Simulation summary

SnSi4Ge5 in R3m, -3% biaxial strain in the (0001) plane; DFT (PBE); average volume per atom 22.3 Å³ per atom